Computed values

Crystal	Symmetry	Case	experiment	Method	Remark	Result
Ge₂Si(100) slab	#31	5.9 Å slab, dangling bonds saturated with H	-	rev-vdW-DF2	-	computed direct band gap 1.509 eV
Cu₂GaBSe₄(100) slab	#82	thickness t = 13.3 Å	-	DFT (PBEsol)	doubtful: it includes the strain energy of another functional's geometry	γ_surf 1.04 J m-2
Pd₄S	#114	-	formation enthalpy -67 kJ/mol, or -0.139 eV/atom (298 K)	PET-MAD-S 1.6 (machine-learned potential)	-	enthalpy of formation -0.24 eV/atom
Sb₂SSeTe(010) slab	#11	thickness t = 8.1 Å	-	DFT (PBE)	-	CBM depth below vacuum 3.69 eV
ordered PtSSe₀.₅Te₀.₅	#156	atomically thin sheet, N = 2 layers	-	DFT (PBE)	doubtful	density of states N(E) averaged over approximately E_F ± 0.2 eV 0.151 states/eV per atom
Al₃GaPN₃	#186	-	-	DFT (PBE)	-	atomic volume 13.1 Å^3/atom
In₂Ga₂N₃As	#6	neutral vacant N site (site 3 of 3), supercell size: 32 atoms	-	LAK	doubtful	total spin magnetic moment of the cell 0.409 Bohr magnetons; largest local spin magnetic moment μ_spin 0.139 Bohr magnetons
ordered PtGe₀.₅Si₀.₅(010) slab	#11	thickness t = 7.4 Å	-	RPBE	doubtful: it includes the strain energy of another functional's geometry	γ_surf 1.19 J m-2
fluorite-type SrF₂	-	-	-	vdW-DF	-	conduction-band effective mass 0.51 m_0
2H-WSe2	P63/mmc	neutral W vacancy, 24-atom cell, Se-rich	-	SevenNet-0 (machine-learned potential)	doubtful: it includes the strain energy of another functional's geometry	formation enthalpy 0.86 eV
Fe₃NiAs₈	#10	-	-	DFT (PBE)	-	net magnetic moment μ 0.08 μB per atom
ordered Sc₀.₅Al₀.₅N(010) slab	#8	thickness t = 15.4 Å	-	rev-vdW-DF2	-	ionization potential (IP) 4.15 eV